Computed values

[DFT (r2SCAN)] orthorhombic CuS (Cmcm): spectral reflectance R(λ) at 450 nm = 29 %, spectral reflectance R(λ) at 550 nm = 20 %, spectral reflectance R(λ) at 633 nm = 12 %, spectral reflectance R(λ) at 650 nm = 11 %
[DFT (r2SCAN)] Ag2NiO2 (C2/m): spectral reflectance R(λ) at 450 nm = 32 %, spectral reflectance R(λ) at 550 nm = 35 %, spectral reflectance R(λ) at 633 nm = 34 %, spectral reflectance R(λ) at 650 nm = 35 %
[DFT (r2SCAN)] ordered Hf1.5Zr1.5In (Pmmm): spectral reflectance R(λ) at 450 nm = 54 %, spectral reflectance R(λ) at 550 nm = 55 %, spectral reflectance R(λ) at 633 nm = 61 %, spectral reflectance R(λ) at 650 nm = 61 %
[DFT (r2SCAN)] Mo5Rh6Pd (Immm): spectral reflectance R(λ) at 450 nm = 68 %, spectral reflectance R(λ) at 550 nm = 69 %, spectral reflectance R(λ) at 633 nm = 70 %, spectral reflectance R(λ) at 650 nm = 70 %
[DFT (r2SCAN)] MgRh2Bi (P4/mmm): spectral reflectance R(λ) at 450 nm = 57 %, spectral reflectance R(λ) at 550 nm = 56 %, spectral reflectance R(λ) at 633 nm = 52 %, spectral reflectance R(λ) at 650 nm = 52 %
[DFT (r2SCAN)] ZrRu3Ga2 (P4/mmm): spectral reflectance R(λ) at 450 nm = 49 %, spectral reflectance R(λ) at 550 nm = 44 %, spectral reflectance R(λ) at 633 nm = 44 %, spectral reflectance R(λ) at 650 nm = 44 %
[DFT (r2SCAN)] La3Ir4Si4 (Immm): spectral reflectance R(λ) at 450 nm = 44 %, spectral reflectance R(λ) at 550 nm = 45 %, spectral reflectance R(λ) at 633 nm = 48 %, spectral reflectance R(λ) at 650 nm = 48 %
[DFT (r2SCAN)] SrPdPtGe2 (P4/nmm): spectral reflectance R(λ) at 450 nm = 47 %, spectral reflectance R(λ) at 550 nm = 64 %, spectral reflectance R(λ) at 633 nm = 71 %, spectral reflectance R(λ) at 650 nm = 71 %
[DFT (r2SCAN)] Y4Ni2Pd (I-42d): spectral reflectance R(λ) at 450 nm = 56 %, spectral reflectance R(λ) at 550 nm = 54 %, spectral reflectance R(λ) at 633 nm = 59 %, spectral reflectance R(λ) at 650 nm = 60 %
[DFT (r2SCAN)] La3HfN4 (Cmmm): spectral reflectance R(λ) at 450 nm = 23 %, spectral reflectance R(λ) at 550 nm = 22 %, spectral reflectance R(λ) at 633 nm = 18 %, spectral reflectance R(λ) at 650 nm = 17 %
[DFT (r2SCAN)] SrZn2Al (Cmcm): spectral reflectance R(λ) at 450 nm = 59 %, spectral reflectance R(λ) at 550 nm = 53 %, spectral reflectance R(λ) at 633 nm = 53 %, spectral reflectance R(λ) at 650 nm = 54 %
[DFT (r2SCAN)] ScAgZn (P63/mmc): spectral reflectance R(λ) at 450 nm = 50 %, spectral reflectance R(λ) at 550 nm = 53 %, spectral reflectance R(λ) at 633 nm = 57 %, spectral reflectance R(λ) at 650 nm = 59 %
[DFT (r2SCAN)] ScPdCu (Cmcm): spectral reflectance R(λ) at 450 nm = 44 %, spectral reflectance R(λ) at 550 nm = 43 %, spectral reflectance R(λ) at 633 nm = 55 %, spectral reflectance R(λ) at 650 nm = 57 %
[DFT (r2SCAN)] Ag3Au3Ga2 (Cmcm): spectral reflectance R(λ) at 450 nm = 64 %, spectral reflectance R(λ) at 550 nm = 78 %, spectral reflectance R(λ) at 633 nm = 81 %, spectral reflectance R(λ) at 650 nm = 82 %
[DFT (r2SCAN)] BaAg2GeAs (I4mm): spectral reflectance R(λ) at 450 nm = 41 %, spectral reflectance R(λ) at 550 nm = 40 %, spectral reflectance R(λ) at 633 nm = 40 %, spectral reflectance R(λ) at 650 nm = 40 %
[DFT (r2SCAN)] TiBe12 (I4/mmm): spectral reflectance R(λ) at 450 nm = 48 %, spectral reflectance R(λ) at 550 nm = 50 %, spectral reflectance R(λ) at 633 nm = 53 %, spectral reflectance R(λ) at 650 nm = 53 %